{"compound": "palmierite-type Ba₃Nb₂O₈", "space_group": "R3̄m", "method": "HSE", "electronic dielectric constant": 3.42, "optical refractive index": 1.85, "birefringence Δn": 0.033, "below-gap reflectance": 0.089, "electronic part of the polarisability (α_el) [Å³ per formula unit]": 24.1}
{"compound": "trigonal MgSiTeO₆", "space_group": "P3̄1c", "method": "HSE", "electronic dielectric constant": 3.24, "optical refractive index": 1.80, "birefringence Δn": 0.176, "below-gap reflectance": 0.082, "electronic part of the polarisability (α_el) [Å³ per formula unit]": 9.42}
{"compound": "tetragonal Ba₂YTaO₆", "space_group": "I4/m", "method": "r²SCAN", "electronic dielectric constant": 4.26, "ε_0 − ε_∞": 31.2, "optical refractive index": 2.06, "birefringence Δn": 0.010, "below-gap reflectance": 0.121, "electronic part of the polarisability (α_el) [Å³ per formula unit]": 18.8}
{"compound": "trigonal AgScP₂S₆", "space_group": "P3̄1c", "method": "HSE", "electronic dielectric constant": 5.67, "optical refractive index": 2.38, "birefringence Δn": 0.451, "below-gap reflectance": 0.167, "electronic part of the polarisability (α_el) [Å³ per formula unit]": 30.9}
{"compound": "tetragonal TmBi₂O₄I", "space_group": "P4/mmm", "method": "HSE", "electronic dielectric constant": 5.66, "optical refractive index": 2.38, "birefringence Δn": 0.166, "below-gap reflectance": 0.167, "electronic part of the polarisability (α_el) [Å³ per formula unit]": 21.1}
{"compound": "monoclinic LaBiS₃", "space_group": "P2₁/m", "method": "r²SCAN and r²SCAN+rVV10", "electronic dielectric constant": 8.97, "ε_0 − ε_∞": 28.8, "optical refractive index": 3.00, "birefringence Δn": 0.226, "below-gap reflectance": 0.249, "electronic part of the polarisability (α_el) [Å³ per formula unit]": 22.5}
{"compound": "orthorhombic AgHg₂BS₄", "space_group": "Pmn2₁", "method": "HSE", "electronic dielectric constant": 7.12, "optical refractive index": 2.67, "birefringence Δn": 0.131, "below-gap reflectance": 0.207, "electronic part of the polarisability (α_el) [Å³ per formula unit]": 26.7}
{"compound": "monoclinic Mg₂Sn₂As₃P", "space_group": "C2", "method": "HSE", "electronic dielectric constant": 8.85, "optical refractive index": 2.98, "birefringence Δn": 0.107, "below-gap reflectance": 0.247, "electronic part of the polarisability (α_el) [Å³ per formula unit]": 36.9}
{"compound": "monoclinic Pb₃SI₃Br", "space_group": "P2₁/m", "method": "r²SCAN and r²SCAN+rVV10", "electronic dielectric constant": 6.60, "ε_0 − ε_∞": 15.8, "optical refractive index": 2.57, "birefringence Δn": 0.171, "below-gap reflectance": 0.193, "electronic part of the polarisability (α_el) [Å³ per formula unit]": 43.3}
{"compound": "tetragonal MgZn₃S₄", "space_group": "I4̄2m", "method": "HSE", "electronic dielectric constant": 4.74, "optical refractive index": 2.18, "birefringence Δn": 0.001, "below-gap reflectance": 0.137, "electronic part of the polarisability (α_el) [Å³ per formula unit]": 21.5}
{"compound": "parawollastonite (CaSiO₃)", "space_group": "P2₁/c", "method": "HSE", "electronic dielectric constant": 2.62, "optical refractive index": 1.62, "birefringence Δn": 0.015, "below-gap reflectance": 0.056, "electronic part of the polarisability (α_el) [Å³ per formula unit]": 5.55, "experiment": "refractive index 1.63 (wollastonite, monoclinic, at 589 nm, mean index, natural mineral), size of the birefringence 0.015 (wollastonite, monoclinic, at 589 nm, mean value, natural mineral)"}
{"compound": "Ca2SiS4", "space_group": "Pnma", "method": "r²SCAN", "electronic dielectric constant": 4.08, "ε_0 − ε_∞": 3.71, "optical refractive index": 2.02, "birefringence Δn": 0.067, "below-gap reflectance": 0.114, "electronic part of the polarisability (α_el) [Å³ per formula unit]": 20.9}
{"compound": "Li5NbO5", "space_group": "C2/c", "method": "r²SCAN", "electronic dielectric constant": 3.15, "ε_0 − ε_∞": 7.11, "optical refractive index": 1.78, "birefringence Δn": 0.084, "below-gap reflectance": 0.078, "electronic part of the polarisability (α_el) [Å³ per formula unit]": 11.3}
{"compound": "FeTaO4", "space_group": "P2/c", "method": "HSE", "electronic dielectric constant": 5.21, "optical refractive index": 2.28, "birefringence Δn": 0.109, "below-gap reflectance": 0.153, "electronic part of the polarisability (α_el) [Å³ per formula unit]": 9.15}
{"compound": "rhombohedral Li₈IrO₆", "space_group": "R3̄", "method": "PBEsol+U", "electronic dielectric constant": 4.71, "ε_0 − ε_∞": 7.19, "optical refractive index": 2.17, "birefringence Δn": 0.088, "below-gap reflectance": 0.136, "electronic part of the polarisability (α_el) [Å³ per formula unit]": 16.5}
{"compound": "double perovskite La₂MgPtO₆", "method": "HSE", "electronic dielectric constant": 4.64, "optical refractive index": 2.15, "birefringence Δn": 0.030, "below-gap reflectance": 0.134, "electronic part of the polarisability (α_el) [Å³ per formula unit]": 16.3}